Compound & Space group & System & Theory & Result \\
\hline
Ba3ZrRu2O9 & P6_3/mmc, #194 & S_O (next to 2 Ru), 1 in every 18 substituted & r²SCAN & density of states within about 0.4 eV of the Fermi level 0.434 states/eV per atom \\
columbium & P6_3/mmc, #194 & Ta_Nb (16-fold site), 1 in every 36 substituted & MS1 & density of states within about 0.4 eV of the Fermi level 0.832 states/eV per atom \\
Ti3B4 & Immm, #71 & Fe_Ti (12-fold site), with 16.7% iron & GGA-PBEsol & density of states within about 0.4 eV of the Fermi level 0.455 states/eV per atom; spin polarisation near the Fermi level 2.69 %; net spin moment of the cell 1.46 μB; largest spin moment on one atom 1.551 μB \\
ScPdCuSn & F-43m, #216 & - & r²SCAN & density of states within about 0.4 eV of the Fermi level 0.338 states/eV per atom \\
ZrIr3B4 & P6_3/m, #176 & O_B (6-fold site), 1 in every 16 substituted & AM05 & density of states within about 0.4 eV of the Fermi level 0.235 states/eV per atom \\
Cr3Al & Pm-3n & In substituting for Al, 25% In & HSE & density of states within about 0.4 eV of the Fermi level 0.516 states/eV per atom \\
Pd5Te & Cmmm, #65 & v_Pd^0 (site 1 of 3), supercell size: 36 atoms & r²SCAN & density of states within about 0.4 eV of the Fermi level 0.710 states/eV per atom \\
Ba2Au3Sn4As & P-4m2 & - & HSE & density of states within about 0.4 eV of the Fermi level 0.338 states/eV per atom \\